## Nb6O13 (C2/m), non-spin-polarized
r²SCAN results
calculated bandgap: 0.00 eV

## AgBrCl (C2/m)
HSEsol results
calculated bandgap: 2.06 eV

## TiMgS2Cl2 (P-3m1)
HSEsol results
calculated bandgap: 1.01 eV

## InOI (Pmmn)
HSE results
calculated bandgap: 1.97 eV

## TiCuSn (P63mc)
GGA-PBE results
calculated bandgap: 0.00 eV

## PbCu2S2 (I4/mmm)
HSE06 with spin-orbit coupling results
calculated bandgap: 0.49 eV

## vacancy-ordered double perovskite PdRb2Br6
an optimally tuned hybrid with spin-orbit coupling results
calculated bandgap: 2.01 eV

## BiK5O4 (Cm)
HSE results
calculated bandgap: 2.44 eV